Crystal  Space group  Method  Result
Cu₂HgO₈Ra₂Tl₂  I4mm  r²SCAN  magnitude of the Cu spin magnetic moment with spin-orbit coupling 0.50 Bohr magnetons
rubidium tetrachloroaurate  C2/c  r2SCAN+rVV10  bulk modulus B 16 GPa
Au₄LaY  C2/m  r²SCAN  elastic stiffness constant C11 160 GPa; elastic stiffness constant C12 86.0 GPa; elastic stiffness constant C13 85.0 GPa; elastic stiffness constant C22 106 GPa; elastic stiffness constant C23 52.7 GPa; elastic stiffness constant C33 96.0 GPa
InPdPt₆  P4/mmm  r²SCAN  density of states at the Fermi level 1.07 per eV per atom
ordered Mg₀.₅Zn₀.₅S  P3m1  r²SCAN  elastic stiffness constant C11 104 GPa; elastic stiffness constant C12 52.4 GPa; elastic stiffness constant C13 43.8 GPa; elastic stiffness constant C33 119 GPa; elastic stiffness constant C44 21.4 GPa; elastic stiffness constant C14 -0.7 GPa
ordered VI₁.₅Br₁.₅  Pm  HSE  calculated smallest valence-to-conduction band separation at the same k-point 1.93 eV; calculated Eg^SOC 1.78 eV
B₂MnMo₂  Immm  r²SCAN  magnitude of the Mn quadrupole coupling constant 3.05 MHz; Mn NQR frequency ν_NQR (highest line) 0.813 MHz; main component Vzz of the EFG tensor at B -0.29 ×10²¹ V/m²; electric field gradient asymmetry η at the boron nucleus 0.42; magnitude of the B quadrupole coupling constant 0.284 MHz; B NQR frequency ν_NQR (highest line) 0.146 MHz
Ag3PbCl2F6  C2/m  r²SCAN  calculated Eg^SOC 0.00 eV